crystal  space group  case  functional  result
Li6F5Br  P2/m  at 6 GPa  PBE  longest distance from Li to its first shell of neighbours 2.231 Å; change in volume -11.99 %
Li2AgCl3  Immm  +1.6% biaxial strain in the (100) plane  PBEsol  longest distance from Li to its first shell of neighbours 2.665 Å; strain normal to the (100) plane -1.518 %
orthorhombic Li2MnF4  Cmmm  -1% biaxial strain in the (001) plane  PBEsol  longest distance from Li to its first shell of neighbours 1.920 Å; strain normal to the (001) plane 0.939 %
Li2TaNbO6  C2  +0.5% uniaxial strain along [010]  PBE  longest distance from Li to its first shell of neighbours 2.079 Å; mean transverse strain -0.034 %
zabuyelite (lithium carbonate)  -  -2.25% biaxial strain in the (100) plane  PBE  longest distance from Li to its first shell of neighbours 2.019 Å; strain normal to the (100) plane 1.548 %
triclinic ordered Na0.5Li0.5CuO2  P-1  +1% biaxial strain in the (010) plane  PBE  longest distance from Li to its first shell of neighbours 2.438 Å; strain normal to the (010) plane -0.724 %
KLiH2Te2  Pm  +0.8% uniaxial strain along [001]  PBE  longest distance from Li to its first shell of neighbours 2.458 Å; mean transverse strain -0.181 %
α-lithium iron phosphate  -  -1% biaxial strain in the (001) plane  PBEsol  longest distance from Li to its first shell of neighbours 2.185 Å; strain normal to the (001) plane 0.675 %
monoclinic LiYO2  P21/c  +2.4% biaxial strain in the (001) plane  PBE  longest distance from Li to its first shell of neighbours 2.040 Å; strain normal to the (001) plane -2.060 %
orthorhombic Li2SiO3 (lithium metasilicate)  Cmc21  -0.8% biaxial strain in the (100) plane  LDA  longest distance from Li to its first shell of neighbours 2.082 Å; strain normal to the (100) plane 0.566 %
monoclinic LiNbO3 (lithium niobate)  P21/c  -1.5% uniaxial strain along [010]  PBEsol  longest distance from Li to its first shell of neighbours 2.279 Å; mean transverse strain 0.598 %
orthorhombic LiVAsO5  Pnma  -0.75% uniaxial strain along [100]  PBE  longest distance from Li to its first shell of neighbours 2.270 Å; mean transverse strain 0.192 %